We ran r2SCAN ΔSCF on r2SCAN+rVV10 geometries on a surface Al atom (bonded to 5 O, and to C of the adsorbate; 1.6 Å below the adsorbate-free surface's top heavy atom) beside reacted AlMe3 (split into C2H6Al (on Al and O) and CH3 (on Al)) on hydroxylated (1-102) surface of α-Al2O3 with OH coverages of 4.1 nm⁻² (terminal) and 4.1 nm⁻² (bridging) (surface coverage 0.82 nm⁻²) (remark: its lab check passed, but had no case like this; other products may be lower) and found that its EB(Al 2p3/2) − EB(substrate Al 2p3/2) is 0.32 eV, its Al 2p3/2 core-level shift excluding final-state screening, relative to the same line of the substrate is 0.30 eV and its screening component of the substrate-referenced aluminum 2p3/2 binding-energy shift is 0.02 eV. We ran PBEsol ΔSCF on r2SCAN+rVV10 geometries on a surface Al atom (bonded to 3 N, and to N of the adsorbate; level with the adsorbate-free surface's top heavy atom; one of 2 alike) beside reacted HfCp(NMe2)3 (split into C9H17HfN2 (on Al and N) and C2H6N (on Al)) on bare AlN(10-10) (coverage 0.59 per nm²) (remark: its lab check passed, but had no case like this; other products may be lower) and found that its EB(Al 2p3/2) − EB(substrate Al 2p3/2) is 0.58 eV.